Within HSE06 on r2SCAN geometries, an O atom (bonded to 2 Ga and 1 Zn; 2.85 Å from the defect) (the lower in coupling of 2 such) at interstitial H (charge -1; as a hydroxyl; nearest metals Zn at 2.5 Å, Ga at 2.5 Å, Zn at 2.6 Å, Ga at 2.7 Å and Zn at 2.8 Å) in a-In–Ga–Zn–O with cation ratio In:Ga:Zn = 1:1:2 (remark: such values missed their lab check; a learned potential made the glass; metals trap two of the electrons, and in HSE06 such forms are almost never as stable as charge +1; includes a lasting rearrangement of the glass) is found to have a quadrupole coupling C_Q of ¹⁷O of 5.53 MHz.
the reaction SiH2N(CH3)2* → N(CH3)2* + SiH2* on Mo/Si-terminated tetragonal MoSi2(110) was studied in r2SCAN+rVV10//rev-vdW-DF2 (remark: the same calculation in rev-vdW-DF2 missed its lab check), where its activation barrier from the adsorbed reactant equals 0.61 eV.
Au migration by the vacancy mechanism in RhSi (space group Pnma) (on Rh's site, paired with a vacancy of Rh, axes b < a < c) was studied in r²SCAN (remark: not checked against measurements; an upper bound; activation energies built on it missed their lab check), where its migration barrier (along [010]) equals 3.15 eV, its upper bound on the migration barrier (within the (001) plane) equals 3.28 eV and its top of the highest hop in which the guest moves (above the lowest guest-vacancy pair) equals 2.68 eV.
Within optB88-vdW on rev-vdW-DF2 geometries, an ordered monolayer of the sulfonic acid C8H18O3S (R-SO3H → RSO3* + H*, R = octyl, H* on a surface anion) on clean (1-102) facet of α-phase Al2O3 (Γ = 2.74 molecules nm⁻², 2/cell) (remark: not checked against measurements) is found to have a reaction energy per molecule (from the uncoated surface and the gas, negative if favourable) of -4.31 eV.
An ordered monolayer of the carboxylic acid C7HF5O2 (R-COOH → RCOO* + ½ H2, R = pentafluorophenyl) on clean W(110) single-crystal surface (Γ = 4.04 molecules nm⁻², 2/cell) was studied in rev-vdW-DF2 (remark: this kind of calculation missed its lab check; such changes were mostly too negative), where its change in work function on coating equals -0.07 eV.
the reaction Ni(PF3)* → Ni* + PF3* on Ni-terminated δ-Ni2Si(100) (axes b < a < c) precovered with 8.6 SiCl per nm² (1.05 nm² cell) was studied in optB88-vdW//rev-vdW-DF2 (remark: the same calculation in rev-vdW-DF2 missed its lab check on clean surfaces' barriers; the layer rearranges into a lower form than its reference; the layer has a lower arrangement that the search missed; the layer rearranges into a higher form than its reference, and a lower one may exist), where its reverse activation barrier from the separately adsorbed products equals 0.58 eV.
interstitial Ni in OH-containing a-SiO2 at one OH group per six Si (net charge 0, mean of the cells) was studied in r2SCAN+rVV10 on r2SCAN geometries (remark: not checked against measurements; the glass is a bond-switching model; a lower path may be missing), where its barrier to migrate 10 Å from its lowest site equals 2.08 eV.
Within RPBE//rev-vdW-DF2, the elementary step HI* → H* + I* on F/Mo(110) (F precoverage 10.7 nm⁻²) (A = 1.12 nm²) (remark: not checked against measurements; an adsorbed state may be short-lived; the layer rearranges into a higher form than its reference, and a lower one may exist; the layer has a lower arrangement that the search missed) is found to have a reaction energy (each species adsorbed separately) of -2.23 eV.
N on O's site next to Ta on Hf's site in HfO2 (space group Pca21) (charge +1, spin 1/2, on the O site with 3 Hf at a mean 2.10 Å, about C1 symmetry, nucleus: O with 3 Hf at 2.03 to 2.15 Å, 2.84 Å from the atom with the most spin) was studied in HSE06 (remark: the electron may be partly the host's own), where its net p spin on the atom (in its PAW sphere) equals 0.015 electrons.
Within r2SCAN molecular dynamics, a recoil event initiated on the carbon sublattice of carborundum (space group No. 186) (4H polytype, PKA on one of the inequivalent sites with 4 Si nearest neighbors, 192-atom supercell at 0 K, recoil along [-1 0.52 0.48 0.73], 45° from the direction to a bonded neighbor, impact parameter 0.9 Å with the Si atom 4.3 Å ahead) is found to have a farthest excursion of the struck atom (after a recoil of 29.7 eV) of 4.90 Å.
Within PBEsol on r2SCAN geometries, one impact of a neutral 5 eV Cl atom on restructured form of amorphous SiO2 with F (impacting along the normal, in-plane distances 0.56 Å from F (1.4 Å below the top) and 0.92 Å from Si (2.3 Å below the top), at 0 K, when the force on the projectile peaks) (remark: not checked against measurements; one trajectory, not a mean; a learned potential made the glass) is found to have a potential energy (relative to the slab at rest and the projectile far away) of 1.76 eV.
Within CCSD(T)//ωB97X-D3(BJ), gas-phase ligand exchange between WBr5 and SiH2I2 to form WBr4I and SiH2BrI (remark: not checked against measurements; strong spin-orbit coupling is left out) is found to have a reaction enthalpy at 298 K of -12.0 kJ/mol.
The reaction Hf-O + HBr → Hf-Br + H-O of one molecule with one Hf-O bond in non-crystalline HfSiO4 (at one 2.01 Å bond picked for a low transition state, with the attacked Hf bonded to 6 O, and the leaving O to 1 Si and 1 Hf at an angle of 103° to the bond, before the molecule comes) was studied in r2SCAN+rVV10 (remark: a learned potential made the glass), where its Bader charge of the attacked Hf equals 2.61 e and its Bader charge of the leaving O equals -1.45 e.
Within r2SCAN-D4/SMD//B3LYP-D4, Ti-O bond scission in Ti(OH)3-OSi(OH)3 (Ti silicate cluster model) by H2O2 in water without O-O bond cleavage (3 additional explicit waters, etchant concentration 1 mol/L, via initial coordination of the entering group to the metal) (remark: this method missed its lab check; includes the metal's uptake of water; the metal may hold too few waters; forms with a further bridge, which can be much lower, were left out) is found to have a Gibbs energy of the third intermediate relative to the separated reactants (with the bond whole and a new group other than water on the metal, 25 °C) of -56.3 kJ/mol, a Gibbs energy of the fourth transition state relative to the separated reactants (H transfer, 25 °C) of -23.5 kJ/mol, a Gibbs energy of the fourth intermediate relative to the separated reactants (with the bond whole and a new group other than water on the metal, 25 °C) of -31.4 kJ/mol, a Gibbs energy of the fifth transition state relative to the separated reactants (Ti-O breaks, 25 °C) of -18.8 kJ/mol and a Gibbs energy of the product complex relative to the separated reactants (25 °C) of -31.5 kJ/mol.
the gas-phase ligand exchange Rh(hfac)(CO)2 + Zn(C2H5)2 → Rh(C2H5)(CO)2 + Zn(C2H5)(hfac) (hfac: hexafluoroacetylacetonate) was studied in PBE0-D3(BJ)//ωB97X-D3(BJ) (remark: not checked against measurements), where its reaction enthalpy at 298 K equals -7.8 kJ/mol.
the reaction Zr(CH3O)(MeCp)* → Zr(MeCp)* + CH3O* on Si-terminated ZrSi2(021) (axes c < a < b) was studied in harmonic transition-state theory on optB88-vdW//rev-vdW-DF2 (remark: the same calculation in rev-vdW-DF2 missed its lab check on barriers), where its log10 of the forward rate constant in s⁻¹ (200 °C) equals 6.0, its log10 of the forward rate constant in s⁻¹ (300 °C) equals 7.3, its log10 of the forward rate constant in s⁻¹ (400 °C) equals 8.2 and its log10 of the backward rate constant in s⁻¹ (300 °C, per site at unit coverages) equals 4.1.
the aqueous conversion of [Fe(C6H15NO3)(H2O)5]³⁺ (octahedral, sextet, ligand bound by 1 alcohol O, protonated at alcohol O ×2 and amine N) to [Fe(C6H15NO3)(H2O)4]³⁺ (octahedral, sextet, ligand bound by 1 alcohol O and 1 alcohol OH, protonated at alcohol O, amine N and coordinated alcohol O) (balanced by liquid water; ligand, in any protonation state: triethanolamine) was studied in PBE0-D3(BJ)/SMD//B3LYP-D4 with no outer waters (remark: not checked against measurements), where its standard Gibbs energy change at 25 °C equals 19.7 kJ/mol.
Within r²SCAN, an O atom (bonded to 4 In; 3.31 Å from the defect) at interstitial H (charge -1; as a hydroxyl; nearest metals Ga at 2.3 Å, Ga at 2.4 Å, In at 2.8 Å, In at 3.0 Å and In at 3.1 Å) in a-InGaO (In:Ga = 3:1) (remark: not checked against measurements; a learned potential made the glass; it may ionize in a larger cell; metals trap two of the electrons, and in HSE06 such forms are almost never as stable as charge +1; without the cell's charged background, about 0.2 eV higher per unit of positive charge; with the core hole its sign may differ) is found to have an initial-state O 1s binding-energy shift (relative to its element's mean in the defect-free film) of 0.26 eV and an initial-state O 1s binding-energy shift (relative to the same atom without the defect) of 0.10 eV.
Within rev-vdW-DF2, Ru(CO)5 on H-precovered Ru(0001) (10.1 H/nm²) (A = 1.59 nm²) (remark: a ligand is bound by another atom than usual; an adsorbed state may be short-lived; it may split as it lands; the search may have missed a lower arrangement of the layer) is found to have a longest Ru-O bond length within the adsorbate of 2.37 Å.
An In atom (bonded to 6 O at 2.09 to 2.24 Å) in amorphous In-Ga-Zn oxide (In:Ga:Zn = 2:1:3) (defect-free, quenched sample 4) was studied in r²SCAN (remark: such values missed their lab check, which had only other elements; a learned potential made the glass), where its quadrupole coupling C_Q of ¹¹⁵In equals -152 MHz and its field-gradient asymmetry η equals 0.56.
Within r²SCAN, an ordered alloy with Pb substituting for 1 of 16 Cu atoms in copper (space group No. 225) (neutral Cu15Pb cell of space group Im-3m, uniaxial tension along [110], other stress components relaxed) (remark: not checked against measurements; earlier instabilities weren't tested) is found to have an ideal tensile strength (first peak of the true stress) of 3.76 GPa, an engineering tensile strain at the peak stress of 6.8 % and a change in the ideal tensile strength from the pure host's of -30.8 %.
Within PBEsol on r2SCAN geometries, one W atom incorporated in the a-SiC:H network with 42% H (E_F − E_VBM = E_g/2) (remark: not checked against measurements; the glass is a bond-switching model; no lower charge was tried) is found to have a most stable charge state of 0.00 e.
Within rev-vdW-DF2, RhF3 on the Al/Rh-terminated (110) surface of RhAl at an initial Cl coverage of 3.0 atoms nm⁻² (A = 1.01 nm²) (remark: this method missed its lab check on clean surfaces) is found to have an adsorption energy (negative if bound) of -5.74 eV.
Within r²SCAN, a Zn atom (with a share of the trapped electrons; neighbours O at 1.92, 2.00 and 2.02 Å; nearest metal Zn at 2.41 Å; 1.82 Å from the defect) at an O vacancy with one H 3.7 Å away (charge -1; as H on metal; the missing O was bonded to 1 In and 2 Zn; the metals nearest to the vacant site are Zn at 1.7 Å, In at 1.8 Å, Zn at 1.8 Å, Zn at 3.0 Å and In at 3.4 Å) in amorphous In-Zn oxide (In:Zn = 2:1) (remark: such values missed their lab check; a learned potential made the glass; it may ionize in a larger cell; metals trap two of the electrons, and in HSE06 such forms are almost never as stable as charge +1) is found to have a quadrupole coupling C_Q of ⁶⁷Zn of -10.8 MHz and a field-gradient asymmetry η of 0.55.